## PtPdSi2 (Pmn21), (100) surface, 5.3 Å film
PBEsol results
surface energy γ: 1.65 J/m^2

## rock-salt InN (Fm-3m), (001) surface, 7.0 Å film
PBEsol results
surface energy γ: 0.94 J/m^2

## rock-salt CHf(001), 4.6 Å thin film
PBEsol results
surface energy γ: 2.09 J/m^2
expt.: CHf (phase not stated): mean surface energy 1.825 J/m² (1773 K, multiphase equilibrium)

## ordered Hf0.5Zr0.5(10-10) (No. 166), 4.6 Å thin film
PET-MAD-S 1.6 (machine-learned potential) results
surface energy γ: 1.76 J/m^2

## indium gallium zinc oxide InGaZnO4 (No. 160), (11-20) facet, 6.6 Å thin film
SevenNet-l3i5+D3(BJ) (machine-learned potential) results
surface energy γ: 1.22 J/m^2

## baddeleyite-type TiO2 (P21/c), (010) surface, 7.3 Å film
PBE results
remark: doubtful: it includes the strain energy of another functional's geometry
surface energy γ: 1.63 J/m^2
expt.: TiO2 (rutile, P42/mnm): mean surface energy 2.2 J/m² (surface enthalpy)

## CGeSi2(11-20) (No. 160), 10.0 Å thin film
PBEsol results
surface energy γ: 0.55 J/m^2

## AsCdGeP(11-20) (No. 160), 8.2 Å thin film
SevenNet-l3i5 (machine-learned potential) results
surface energy γ: 0.35 J/m^2

## Cu3Al2 intermetallic (No. 12), (100) facet, 7.1 Å thin film
PBE results
remark: doubtful: it includes the strain energy of another functional's geometry
surface energy γ: 1.39 J/m^2

## MgHgSe2 (R3m), (11-20) surface, 10.7 Å film
r2SCAN results
surface energy γ: 0.35 J/m^2

## ruthenium iridium germanide RuIrGe2 (No. 31), (010) facet, 17.6 Å thin film
PBE results
remark: doubtful: it includes the strain energy of another functional's geometry
surface energy γ: 2.07 J/m^2

## tantalum oxide Ta2O5 (No. 59), (010) facet, 6.6 Å thin film
PBE results
surface energy γ: 0.65 J/m^2

## Ni2AuBi intermetallic (No. 225), (110) facet, 6.7 Å thin film
PET-MAD-S 1.6 (machine-learned potential) results
surface energy γ: 0.74 J/m^2

## Ba2Li2CS (P-6m2), (11-20) surface, 8.3 Å film
PBEsol results
surface energy γ: 0.50 J/m^2

## C16 NiZr2(101), 6.1 Å thin film
PET-OMAD-S (machine-learned potential) results
surface energy γ: 1.82 J/m^2

## Ti4C3N (R-3m), (11-20) surface, 4.5 Å film
BLYP results
remark: doubtful: it includes the strain energy of another functional's geometry
surface energy γ: 3.13 J/m^2

## AlCu (R-3m), (11-20) surface, 8.3 Å film
PET-MAD-S 1.6 (machine-learned potential) results
surface energy γ: 1.39 J/m^2

## rock-salt BrTl(001), 16.9 Å thin film
r²SCAN+SOC results
remark: doubtful: it includes the strain energy of another functional's geometry
surface energy γ: 0.10 J/m^2

## ordered Hf0.25Ti0.75(0001) (No. 194), 9.3 Å thin film
r2SCAN results
surface energy γ: 2.10 J/m^2

## CSZr(010) (No. 12), 3.6 Å thin film
PBE results
surface energy γ: 0.06 J/m^2

## Co3Ge2 (P-6m2), (11-20) surface, 7.8 Å film
PBEsol results
surface energy γ: 1.73 J/m^2

## Ta2GeSi3 (Amm2), (010) surface, 4.6 Å film
PET-OMat-S (machine-learned potential) results
surface energy γ: 1.62 J/m^2

## ordered Sc0.6Al0.4N(001) (No. 71), 7.6 Å thin film
MACE-MPA-0+D3(BJ) (machine-learned potential) results
surface energy γ: 3.16 J/m^2

## Ca4PSbO (I4mm), (100) surface, 9.1 Å film
MACE-MPA-0 (machine-learned potential) results
surface energy γ: 0.73 J/m^2